Computed values

InTaO4 in C2/m by N12 => calculated smallest direct gap 4.206 eV